Relaxed structures from a DFT study of VAl3 (I4/mmm); D022 structure, in shear on (010) along [100]

They can include metastable forms, forms that only their symmetry keeps from distorting, and reference structures, such as a clean host or a free molecule. Many lattices were held, and may come from another functional.

The crystal (VAl3), relaxed in r2SCAN with its shear strain held at 1.4% and its other strains free:
{"group": "C2/m", "cell": {"a": 5.256, "b": 8.234, "c": 3.742, "beta": 134.59}, "sites": [["Al", "2b", 0, 0.5, 0], ["Al", "4h", 0, 0.25, 0.5], ["V", "2a", 0, 0, 0]]}

The crystal (VAl3), relaxed in r2SCAN with its shear strain held at 3.5% and its other strains free:
{"group": "C2/m", "cell": {"a": 5.205, "b": 8.233, "c": 3.742, "beta": 133.93}, "sites": [["Al", "2b", 0, 0.5, 0], ["Al", "4h", 0, 0.2499, 0.5], ["V", "2a", 0, 0, 0]]}

The crystal (VAl3), relaxed in r2SCAN with its shear strain held at 7% and its other strains free:
{"group": "C2/m", "cell": {"a": 5.13, "b": 8.225, "c": 3.742, "beta": 132.71}, "sites": [["Al", "2b", 0, 0.5, 0], ["Al", "4h", 0, 0.2495, 0.5], ["V", "2a", 0, 0, 0]]}

The crystal (VAl3), relaxed in r2SCAN with its shear strain held at 10.5% and its other strains free:
{"group": "C2/m", "cell": {"a": 5.066, "b": 8.215, "c": 3.74, "beta": 131.36}, "sites": [["Al", "2b", 0, 0.5, 0], ["Al", "4h", 0, 0.2489, 0.5], ["V", "2a", 0, 0, 0]]}

The crystal (VAl3), relaxed in r2SCAN with its shear strain held at 14% and its other strains free:
{"group": "C2/m", "cell": {"a": 5.014, "b": 8.201, "c": 3.739, "beta": 129.89}, "sites": [["Al", "2b", 0, 0.5, 0], ["Al", "4h", 0, 0.2481, 0.5], ["V", "2a", 0, 0, 0]]}

The crystal (VAl3), relaxed in r2SCAN with its shear strain held at 17.5% and its other strains free:
{"group": "C2/m", "cell": {"a": 4.971, "b": 8.188, "c": 3.735, "beta": 128.29}, "sites": [["Al", "2b", 0, 0.5, 0], ["Al", "4h", 0, 0.2471, 0.5], ["V", "2a", 0, 0, 0]]}

The crystal (VAl3), relaxed in r2SCAN with its shear strain held at 21% and its other strains free:
{"group": "C2/m", "cell": {"a": 4.939, "b": 8.174, "c": 3.731, "beta": 126.61}, "sites": [["Al", "2b", 0, 0.5, 0], ["Al", "4h", 0, 0.2459, 0.5], ["V", "2a", 0, 0, 0]]}

The crystal (VAl3), relaxed in r2SCAN with its shear strain held at 28% and its other strains free:
{"group": "C2/m", "cell": {"a": 4.917, "b": 8.137, "c": 3.688, "beta": 122.48}, "sites": [["Al", "2b", 0, 0.5, 0], ["Al", "4h", 0, 0.244, 0.5], ["V", "2a", 0, 0, 0]]}

The crystal (VAl3), relaxed in r2SCAN with its shear strain held at 31.5% and its other strains free:
{"group": "C2/m", "cell": {"a": 4.926, "b": 8.128, "c": 3.644, "beta": 120.02}, "sites": [["Al", "2b", 0, 0.5, 0], ["Al", "4h", 0, 0.2437, 0.5], ["V", "2a", 0, 0, 0]]}

The crystal (VAl3), relaxed in r2SCAN with its shear strain held at 24.5% and its other strains free:
{"group": "C2/m", "cell": {"a": 4.922, "b": 8.153, "c": 3.711, "beta": 124.59}, "sites": [["Al", "2b", 0, 0.5, 0], ["Al", "4h", 0, 0.2447, 0.5], ["V", "2a", 0, 0, 0]]}

The crystal (VAl3), relaxed in PBEsol with its shear strain held at 1.4% and its other strains free:
{"group": "C2/m", "cell": {"a": 5.254, "b": 8.249, "c": 3.74, "beta": 134.59}, "sites": [["Al", "2b", 0, 0.5, 0], ["Al", "4h", 0, 0.25, 0.5], ["V", "2a", 0, 0, 0]]}

The crystal (VAl3), relaxed in PBEsol with its shear strain held at 3.5% and its other strains free:
{"group": "C2/m", "cell": {"a": 5.203, "b": 8.247, "c": 3.74, "beta": 133.93}, "sites": [["Al", "2b", 0, 0.5, 0], ["Al", "4h", 0, 0.2499, 0.5], ["V", "2a", 0, 0, 0]]}

The crystal (VAl3), relaxed in PBEsol with its shear strain held at 7% and its other strains free:
{"group": "C2/m", "cell": {"a": 5.128, "b": 8.24, "c": 3.74, "beta": 132.71}, "sites": [["Al", "2b", 0, 0.5, 0], ["Al", "4h", 0, 0.2495, 0.5], ["V", "2a", 0, 0, 0]]}

The crystal (VAl3), relaxed in PBEsol with its shear strain held at 10.5% and its other strains free:
{"group": "C2/m", "cell": {"a": 5.064, "b": 8.229, "c": 3.739, "beta": 131.35}, "sites": [["Al", "2b", 0, 0.5, 0], ["Al", "4h", 0, 0.2489, 0.5], ["V", "2a", 0, 0, 0]]}

The crystal (VAl3), relaxed in PBEsol with its shear strain held at 14% and its other strains free:
{"group": "C2/m", "cell": {"a": 5.013, "b": 8.215, "c": 3.737, "beta": 129.87}, "sites": [["Al", "2b", 0, 0.5, 0], ["Al", "4h", 0, 0.248, 0.5], ["V", "2a", 0, 0, 0]]}

The crystal (VAl3), relaxed in PBEsol with its shear strain held at 17.5% and its other strains free:
{"group": "C2/m", "cell": {"a": 4.971, "b": 8.2, "c": 3.735, "beta": 128.29}, "sites": [["Al", "2b", 0, 0.5, 0], ["Al", "4h", 0, 0.2469, 0.5], ["V", "2a", 0, 0, 0]]}

The crystal (VAl3), relaxed in PBEsol with its shear strain held at 21% and its other strains free:
{"group": "C2/m", "cell": {"a": 4.938, "b": 8.187, "c": 3.73, "beta": 126.6}, "sites": [["Al", "2b", 0, 0.5, 0], ["Al", "4h", 0, 0.2457, 0.5], ["V", "2a", 0, 0, 0]]}

The crystal (VAl3), relaxed in PBEsol with its shear strain held at 28% and its other strains free:
{"group": "C2/m", "cell": {"a": 4.919, "b": 8.157, "c": 3.675, "beta": 122.29}, "sites": [["Al", "2b", 0, 0.5, 0], ["Al", "4h", 0, 0.2434, 0.5], ["V", "2a", 0, 0, 0]]}

The crystal (VAl3), relaxed in PBEsol with its shear strain held at 24.5% and its other strains free:
{"group": "C2/m", "cell": {"a": 4.922, "b": 8.167, "c": 3.707, "beta": 124.54}, "sites": [["Al", "2b", 0, 0.5, 0], ["Al", "4h", 0, 0.2443, 0.5], ["V", "2a", 0, 0, 0]]}

The crystal (VAl3), relaxed in RPBE with its shear strain held at 1.4% and its other strains free:
{"group": "C2/m", "cell": {"a": 5.329, "b": 8.361, "c": 3.794, "beta": 134.59}, "sites": [["Al", "2b", 0, 0.5, 0], ["Al", "4h", 0, 0.25, 0.5], ["V", "2a", 0, 0, 0]]}

The crystal (VAl3), relaxed in RPBE with its shear strain held at 3.5% and its other strains free:
{"group": "C2/m", "cell": {"a": 5.278, "b": 8.36, "c": 3.794, "beta": 133.93}, "sites": [["Al", "2b", 0, 0.5, 0], ["Al", "4h", 0, 0.2499, 0.5], ["V", "2a", 0, 0, 0]]}

The crystal (VAl3), relaxed in RPBE with its shear strain held at 7% and its other strains free:
{"group": "C2/m", "cell": {"a": 5.202, "b": 8.352, "c": 3.795, "beta": 132.72}, "sites": [["Al", "2b", 0, 0.5, 0], ["Al", "4h", 0, 0.2496, 0.5], ["V", "2a", 0, 0, 0]]}

The crystal (VAl3), relaxed in RPBE with its shear strain held at 10.5% and its other strains free:
{"group": "C2/m", "cell": {"a": 5.137, "b": 8.342, "c": 3.795, "beta": 131.39}, "sites": [["Al", "2b", 0, 0.5, 0], ["Al", "4h", 0, 0.249, 0.5], ["V", "2a", 0, 0, 0]]}

The crystal (VAl3), relaxed in RPBE with its shear strain held at 14% and its other strains free:
{"group": "C2/m", "cell": {"a": 5.085, "b": 8.328, "c": 3.796, "beta": 129.95}, "sites": [["Al", "2b", 0, 0.5, 0], ["Al", "4h", 0, 0.2482, 0.5], ["V", "2a", 0, 0, 0]]}

The crystal (VAl3), relaxed in RPBE with its shear strain held at 17.5% and its other strains free:
{"group": "C2/m", "cell": {"a": 5.043, "b": 8.313, "c": 3.797, "beta": 128.4}, "sites": [["Al", "2b", 0, 0.5, 0], ["Al", "4h", 0, 0.2473, 0.5], ["V", "2a", 0, 0, 0]]}

The crystal (VAl3), relaxed in RPBE with its shear strain held at 21% and its other strains free:
{"group": "C2/m", "cell": {"a": 5.011, "b": 8.297, "c": 3.796, "beta": 126.77}, "sites": [["Al", "2b", 0, 0.5, 0], ["Al", "4h", 0, 0.2462, 0.5], ["V", "2a", 0, 0, 0]]}

The crystal (VAl3), relaxed in RPBE with its shear strain held at 28% and its other strains free:
{"group": "C2/m", "cell": {"a": 4.992, "b": 8.242, "c": 3.766, "beta": 122.79}, "sites": [["Al", "2b", 0, 0.5, 0], ["Al", "4h", 0, 0.2446, 0.5], ["V", "2a", 0, 0, 0]]}

The crystal (VAl3), relaxed in RPBE with its shear strain held at 24.5% and its other strains free:
{"group": "C2/m", "cell": {"a": 4.996, "b": 8.267, "c": 3.783, "beta": 124.83}, "sites": [["Al", "2b", 0, 0.5, 0], ["Al", "4h", 0, 0.2452, 0.5], ["V", "2a", 0, 0, 0]]}
